First-principles data

Calculations on an O atom (bonded to 2 In and 2 Zn at 1.95 to 2.20 Å) in reduced-density amorphous InGaZnO4 (ρ = 4.75 g cm⁻³) (pristine, quenched model 4) with HSE06 on r2SCAN geometries (remark: such values missed their lab check; a learned potential made the glass) yield a quadrupole coupling C_Q of ¹⁷O of -1.29 MHz.